- MgZnGeO4 [Imma], +2% uniaxial strain along [100]: HSE06@PBE theoretical band gap Eg 3.68 eV
- NaHSO4 [P21/c], +1.2% shear strain between [100] and [010]: DFT (PBE) (remark: doubtful) harmonic average of the effective mass of holes over crystal directions 8.280 m_e
- rhombohedral InBP2 [R3m], +1.2% (0001) biaxial strain: DFT (PBE) (remark: doubtful: the gap is so narrow that the bands may be crossed or inverted) theoretical Eg^dir 0.228 eV
- tetragonal ReMoO6 [P4/mmm]: PET-OMat-S (machine-learned potential) incompressibility 213 GPa
- hexagonal ScGaO3 [P63cm]: SevenNet-l3i5 (machine-learned potential) incompressibility 176 GPa
- ZrTiSn2S8, nanosheet: DFT (PBE) electron affinity χ 6.30 eV
- cubic Y2RuMnO6 [Fm-3m]: DFT-LDA (remark: without LO-TO splitting) highest-frequency Γ mode without LO–TO splitting 830 cm-1
- cubic MnIrNiIn [F-43m]: DFT (PBEsol) crystal density 12.16 g/cc, mean nearest-neighbor separation 2.652 Å, lattice constant a 6.125 Å, avg. NN distance at the Ir site (8 neighbors) 2.652 Å
- hexagonal ZrSiC2 [P63mc]: HSE06@PBE theoretical Eg^dir 1.708 eV
- orthorhombic PbGe7 [Pmm2]: rev-vdW-DF2 (remark: doubtful: it includes the strain energy of another functional's geometry) E_form 0.14 eV per atom
- LaAl2N3 [P-3m1]: DFT (PBE) theoretical band gap Eg 0.00 eV
- tetragonal ZrMnAuIn [P4mm], (110) in-plane biaxial strain of +3%, no out-of-plane cell relaxation: SevenNet-l3i5 (machine-learned potential) (remark: doubtful: it relaxed to a cell whose proportions differ from the given one's by over 8%) elastic strain energy 26.02 meV atom⁻¹, average in-plane stress (σxx + σyy)/2 (tensile > 0) 6.564 GPa